Simulation summary

Calculations on N₂H₄/(2×2)-O/Ir(111) with a quarter monolayer of fcc-site O (intact molecule, surface coverage 0.98 nm^-2) with r²SCAN+rVV10 yield a shortest N(adsorbate)-Ir(surface) bond length of 2.13 Å, a min. d(H···O), H-bond with the adsorbed molecule's N-H as the donor of 2.08 Å, a largest change in nitrogen-hydrogen bond length on adsorption of 0.009 Å and a largest change in d(N–N) from the free to the adsorbed molecule of 0.005 Å.